Computed values

Formula; Case; Functional; Shortest interfacial F-Zr bond, adsorbate F to substrate Zr [angstrom]; Largest change in C-F bond length on adsorption [angstrom]; Largest change in C-H bond length on adsorption [angstrom]
CH2F2 on hydroxylated monoclinic ZrO2(-111) with 4.5 bridging OH per nm²; coverage 0.75 per nm², intact; r²SCAN+rVV10; 2.52; 0.029; -0.006